Simulation summary

* the 180° domain wall on (100) in polar orthorhombic (Pca21) ZrO2, with the tetragonal pattern reversed and the polar layers in register, at -1% biaxial strain across the polar axis: HSE06 on r2SCAN+rVV10 geometries (remark: not checked against measurements) areal energy density of the domain wall 241.3 mJ/m², wall-migration energy barrier for a single step of the entire wall, with O moving across the cation plane 30.6 mJ/m²
* 180° wall with an (010) wall plane in the polar o-phase (Pca2_1) of Hf0.5Zr0.5O2, with the tetragonal pattern reversed and the polar layers in register, which is locally Pbca, cations ordered in planes that alternate along c, at +1% biaxial strain across the polar axis: HSE06 on r2SCAN+rVV10 geometries (remark: not checked against measurements) areal energy density of the domain wall 14.9 mJ/m², wall-migration energy barrier for a single step of the entire wall, with O moving across the cation plane 260.6 mJ/m²
* 180° domain boundary on (11-20) in wurtzite Al0.500Sc0.250Ga0.250N, the armchair inversion boundary, one random arrangement of 240 sites: r2SCAN+rVV10 (remark: not checked against measurements) areal energy density of the domain wall 234 mJ/m², average activation energy per unit wall area for moving a flat domain wall by one step 212 mJ/m²
* 180° wall with an (010) wall plane in the polar o-phase (Pca2_1) of HfO2, with the tetragonal pattern reversed and the polar layers in register, which is locally Pbca, strained across the polar axis by 0% along a and +3% along b: DFT-PBEsol (remark: not checked against measurements) areal energy density of the domain wall -6 mJ/m², barrier for the whole wall to move one step, with oxygen staying in its cation tetrahedron 552.2 mJ/m², polarisation change across the wall, with oxygen remaining in its cation tetrahedron 100.6 μC/cm2
* the 180° domain wall on (10-10) in wurtzite Al0.500Mg0.250Hf0.250N, the zigzag inversion boundary IDB*, one random arrangement of 216 sites: r2SCAN on r2SCAN+rVV10 geometries (remark: not checked against measurements) areal energy density of the domain wall 157 mJ/m², average activation energy per unit wall area for moving a flat domain wall by one step 225 mJ/m²
* the 180° domain wall on (11-20) in wurtzite Zn0.917Cd0.083O, the armchair inversion boundary, one random arrangement of 240 sites: PBEsol on r2SCAN+rVV10 geometries (remark: not checked against measurements) areal energy density of the domain wall 176 mJ/m², average activation energy per unit wall area for moving a flat domain wall by one step 128 mJ/m²
* the 180° domain wall on (11-20) in wurtzite GaN, the armchair inversion boundary, at +4% biaxial strain across the polar axis: DFT-r2SCAN (remark: not checked against measurements) areal energy density of the domain wall 291.2 mJ/m², energy barrier for domain-wall motion by one step, per unit area 242.5 mJ/m², difference in polarization between the domains on either side of the wall 240.2 μC/cm2
* the 180° domain wall on (10-10) in wurtzite Al0.741Sc0.130Y0.130N, the zigzag inversion boundary IDB*, one random arrangement of 216 sites: r2SCAN+rVV10 (remark: not checked against measurements) areal energy density of the domain wall 159 mJ/m², average activation energy per unit wall area for moving a flat domain wall by one step 388 mJ/m²
* the 180° domain wall on (21-30) in wurtzite ZnO, an IDB* with a kink every 2½ cells, whose step moves those kinks, at +1% biaxial strain across the polar axis: HSE06 on r2SCAN+rVV10 geometries (remark: not checked against measurements) areal energy density of the domain wall 154.1 mJ/m², energy barrier for domain-wall motion by one step, per unit area 76.2 mJ/m²
* 180° wall with an (010) wall plane in the polar o-phase (Pca2_1) of Hf0.250Zr0.750O2, with the tetragonal pattern kept and the polar layers in register, one random arrangement of 216 sites: r2SCAN on r2SCAN+rVV10 geometries (remark: not checked against measurements) areal energy density of the domain wall 314 mJ/m², mean barrier for the wall to move one step, held flat (with oxygen staying in its cation tetrahedron) 29 mJ/m²
* 180° domain boundary on (10-10) in wurtzite MgTe, the zigzag inversion boundary IDB*, at +3% biaxial strain across the polar axis: DFT-r2SCAN (remark: not checked against measurements) areal energy density of the domain wall 48.6 mJ/m², energy barrier for domain-wall motion by one step, per unit area 123.8 mJ/m², difference in polarization between the domains on either side of the wall 79.7 μC/cm2
* the 180° domain wall on (10-10) in wurtzite Ga0.815Sc0.185N, the zigzag inversion boundary IDB*, one random arrangement of 216 sites: PBEsol on r2SCAN+rVV10 geometries (remark: not checked against measurements) areal energy density of the domain wall 233 mJ/m², average activation energy per unit wall area for moving a flat domain wall by one step 407 mJ/m²
* 180° domain boundary on (10-10) in wurtzite ZnSe, the zigzag inversion boundary IDB*: DFT-r2SCAN (remark: not checked against measurements) areal energy density of the domain wall 134.5 mJ/m², energy barrier for domain-wall motion by one step, per unit area 231.4 mJ/m², difference in polarization between the domains on either side of the wall 115.3 μC/cm2
* 180° domain boundary on (31-40) in wurtzite AlN, an IDB* with a kink every 3½ cells, whose step moves those kinks, at -4% biaxial strain across the polar axis: DFT-r2SCAN (remark: not checked against measurements) areal energy density of the domain wall 322.2 mJ/m², energy barrier for domain-wall motion by one step, per unit area 223.1 mJ/m², difference in polarization between the domains on either side of the wall 309.0 μC/cm2
* (100)-oriented 180° domain wall in tetragonal PbTiO3, held at its room-temperature lattice: DFT-r2SCAN (remark: not checked against measurements) areal energy density of the domain wall 191.3 mJ/m², energy barrier for domain-wall motion by one step, per unit area 98.1 mJ/m², difference in polarization between the domains on either side of the wall 185.2 μC/cm2
* the 180° domain wall on (10-10) in wurtzite Al0.574Zn0.213Ti0.213N, the zigzag inversion boundary IDB*, one random arrangement of 216 sites: LDA on r2SCAN+rVV10 geometries (remark: not checked against measurements) areal energy density of the domain wall 207 mJ/m²